Within HSE06 hybrid DFT, CaMg3Cu3 in P63/m is found to have a density of states within about 0.4 eV of the Fermi level of 0.306 states/eV per atom.

Within WC, the (001) surface of Ca2BN2F in Pnma (9.9 Å film) is found to have an ionization potential of 4.23 eV.

Within HSE06 hybrid DFT, TaWCo6 in Pmm2 is found to have a density of states within about 0.4 eV of the Fermi level of 0.440 states/eV per atom, a spin polarisation near the Fermi level of -18.08 % and a largest spin moment on one atom of 1.576 μB.

A Pt atom occupying a Re lattice site (Pt_Re) in ReSTe in I-4m2 (sublattice concentration 1/8) was studied in HSE06 hybrid DFT, where its calculated widest gap near the Fermi level equals 0.224 eV and its calculated gap between filled and empty levels equals 0.000 eV.

Within r2SCAN meta-GGA, a TbSeO3Cl(010) slab in Pnma (film thickness 7.0 Å) is found to have an electron affinity of 4.38 eV.

Within SG4, a Hg atom occupying a Zn lattice site (Hg_Zn) in Ti3WZn2 in P4/mmm (sublattice concentration 1/8) is found to have a density of states within about 0.4 eV of the Fermi level of 0.887 states/eV per atom.

Within PET-OMat-S (machine-learned potential), a Se atom occupying a Te lattice site (Se_Te) (site 1 of 2) in Y8GeAs3Te4 in R-3m (sublattice concentration 1/8) is found to have a substitution energy of -0.63 eV.

A Cs atom occupying a Ba lattice site (Cs_Ba) in Ba2IrGaN in P4/mmm (sublattice concentration 1/12) was studied in DFT (PBEsol), where its density of states within about 0.4 eV of the Fermi level equals 0.576 states/eV per atom.